First-principles data

Compound; Symmetry; Case; experimental value; Theory; Calculated energy gap [eV]
rutile hafnium(IV) oxide; -; ε_biax = +3.6% in the (001) plane; unstrained HfO2 (phase not stated): band gap = 5.9 eV; HSE06@PBE; 5.55
cadmium mercury chloride Cd2HgCl6; #71; -; -; optB86b-vdW; 1.77
NbSi7C8; #156; ε_biax = +3% in the (0001) plane; -; GFN1-xTB (tight binding); 0.00
ZrOS; P213; +0.75% biaxial strain in the (001) plane; -; HSE06@PBE; 3.74
ordered NiSi0.25Ge0.75; #8; -; -; optB88-vdW; 0.00
cesium rubidium lead iodide Cs2RbPb3I9; #164; -; -; HSE06@PBE; 1.87
calcium zinc oxide Ca3ZnO4; #221; -; -; HSE; 2.20
ZrPI; -; two-dimensional (2D) nanosheet, biaxial strain ε_∥ = +3%; -; LDA; 1.77
ordered AlAs0.75P0.25; #215; -; -; GGA-PBEsol; 1.22
PdCd intermetallic; #187; -; -; r²SCAN; 0.00
calcium nitride fluoride (Ca2NF); #164; -; -; HSE06@PBE; 2.71
alpha-cristobalite germanium(IV) oxide; #92; ε_biax = -0.8% in the (001) plane; unstrained GeO2 (amorphous): optical gap = 5.6 eV (absorption edge, fused glass); HSE; 4.96